Computed values

Task: estimate the r2SCAN meta-GGA result for PdPtGeSi [Pm] (-1% uniaxial strain along [001]).
Answer: distance from platinum to the furthest atom in its first coordination sphere 3.087 Å and ⟨ε_⊥⟩ 0.367 %

Task: estimate the r2SCAN meta-GGA result for IrSr2O4 [I4/mmm].
Answer: density of states within about 0.2 eV of the Fermi energy 0.511 states/eV per atom

Task: estimate the HSE06 hybrid DFT result for Cr3Pt7 [C2/m].
Answer: density of states within about 0.2 eV of the Fermi energy 0.604 states/eV per atom, electron spin polarization in an energy window around E_F 41.96 % and maximum atom-resolved spin moment 3.500 μB
Experiment gives Cr1.2Pt2.8 (alloy, Cu3Au type, Pm-3m) an ordered moment of 2.56 μB (for Cr, 300 K, assuming equal Cr moment on both sites, neutron diffraction plus magnetization).

Q: What does vdW-DF-cx give for AlNiRu [P3m1]?
A: The net magnetic moment μ is 0.0 μB/atom.

Task: estimate the r2SCAN meta-GGA result for CdCN2 [R-3m].
Answer: calculated direct band gap 2.771 eV

Task: estimate the HSE06 hybrid DFT result for HgMg5S4Se2 [P3m1] (-4.5% biaxial strain in the (11-20) plane).
Answer: calculated direct band gap 2.125 eV, median optical transition energy E_med 7.567 eV, strain energy 21.02 meV atom⁻¹ and average in-plane stress (σ_xx + σ_yy)/2 (tensile > 0) -2.741 GPa

Task: estimate the r2SCAN meta-GGA result for Ni4Pt3Co [P4/mmm].
Answer: density of states within about 0.2 eV of the Fermi energy 1.076 states/eV per atom, electron spin polarization in an energy window around E_F -65.79 % and maximum atom-resolved spin moment 2.033 μB

Task: estimate the HSEsol+SOC result for TaSe2 [Fmm2] (-2% biaxial strain in the (010) plane).
Answer: calculated energy gap 0.0 eV
As measured, unstrained TaSe2 (phase not stated) has a band gap of 0 eV (a metal, no gap).

Q: What does HSE06 hybrid DFT give for rock salt PbSe (at 2 GPa)?
A: The calculated direct band gap is 0.671 eV.
Experimentally, PbSe (rocksalt, Fm-3m) at ambient pressure has a smallest direct gap of 0.29 eV (300 K, direct).

Task: estimate the DFT-LDA result for Zn3Sb2 [C2/m] (+2.4% biaxial strain in the (010) plane, other dimensions held) (remark: doubtful: the average over energy may be far from the value at the Fermi level itself, and can even change the other way).
Answer: density of states within about 0.2 eV of the Fermi energy 0.029 states/eV per atom

Q: What does r2SCAN meta-GGA give for BaPt3Cu2 [P6/mmm] (-1.2% uniaxial strain along [0001])?
A: The lattice parameter a is 5.538 Å, the lattice parameter c is 4.055 Å, the mass per unit volume is 13.10 g/cm^3, the nearest-neighbor distance averaged over all atoms is 2.685 Å, the shortest Ba–neighbor distance in the first coordination shell is 3.198 Å and the distance from barium to the furthest atom in its first coordination sphere is 3.432 Å.

Task: estimate the r2SCAN meta-GGA result for Ir2CaBaO8 [C2].
Answer: density of states within about 0.4 eV of the Fermi energy 0.432 states/eV per atom, electron spin polarization in an energy window around E_F 67.54 % and maximum atom-resolved spin moment 0.551 μB

Task: estimate the HSE06 hybrid DFT result for NiPd2Fe8Mn [Pmm2] (remark: doubtful: the cell isn't fully relaxed).
Answer: density of states within about 0.4 eV of the Fermi energy 0.382 states/eV per atom, electron spin polarization in an energy window around E_F -54.62 % and maximum atom-resolved spin moment 3.891 μB

Q: What does r2SCAN meta-GGA give for Al3Co4Ge [P4/mmm] (at 10 GPa)?
A: The net magnetic moment μ is 0.2 μB/atom.

Q: What does HSE12s give for Ba2SrCu3As3 [R32] (R32 order with 42% unlike pairs) (remark: doubtful)?
A: The calculated energy gap is 0.4 eV.

Task: estimate the vdW-DF2 result for C8H7BrO2Ru [P-1] (at 2 GPa).
Answer: calculated energy gap 2.1 eV